Calculated properties

Compound, Case, Functional, Remark, net W atom uptake per ALD cycle at 300 °C [atoms/nm²], net W atom uptake per ALD cycle at 400 °C [atoms/nm²]
"plasma-free ALD of W metal on W(110) by successive pulses of W(C6H6)2, O2 and CH3OH", "doses: 10 Pa for 2 s then 100 Pa for 10 s then 100 Pa for 10 s, with 5 s purges", a mean-field microkinetic model on rev-vdW-DF2 (worse than guessing on published processes), "this model missed its lab check; the model has no sink for the precursor's carbon, so any that stays limits growth; saturation is unsure, as dense layers rebuild the surface; no growth of W; that may be false, as this functional puts deposition too far uphill", 0.0066, 0.017